Calculated properties

We ran DFT-r2SCAN on rhombohedral Pt-Au compound Pt3Au5 (space group R-3m, #166) and found that its electrical resistivity at 300 K is 4.7 μΩ-cm.

When La3Zn2Al (space group P4/mmm) is calculated with DFT-PBEsol, the average volume per atom is 25.5 Å3/atom.

When rhombohedral ScGa2Al2N5 (scandium gallium aluminum nitride) (space group R3m, #160) ((0001) biaxial strain, ε∥ = +1%, ε⊥ = 0) is calculated with HSE12, the frequency of the lowest Γ-point optical mode (negative values denote imaginary frequencies) is 72.04 cm^-1.

When Mg4STeSe2 (space group Amm2) is calculated with DFT-r2SCAN, the hole eff. mass (directional harmonic avg.) is 0.524 m_e, the ω_max(Γ) of the simulation cell is 319.7 cm^-1 and the mixing enthalpy with respect to Amm2 Mg4STe3 and Amm2 Mg4SSe3 is 18.00 meV atom⁻¹.

When monoclinic HfO2 (space group P21/c) (-1% biaxial strain in the (010) plane) is calculated with PET-OMat-S (machine-learned potential), the strain energy per atom is 1.986 meV atom⁻¹ and the mean in-plane stress σ∥ (positive = tensile) is -2.569 GPa.

We ran DFT-PBEsol on V3C2Si (space group P63/mmc) (on the lattice of Ti3C2Si) and found that its phonon-limited in-plane resistivity ρab at 300 K is 42.97 μΩ-cm, its c-axis electron-phonon resistivity at 300 K is 120.0 μΩ-cm, its e-ph coupling constant is 0.909 and its electron MFP at 300 K is 1.772 nm.

When tetragonal Mg-Sc-Co compound MgSc3Co2 (space group P4/mmm, #123) is calculated with DFT-HSE06, the magnetization M is 0.19 μB per atom.

We ran DFT-PBEsol on orthorhombic K5H4Br (space group Immm, #71) and found that its calculated electronic band gap is 3.41 eV.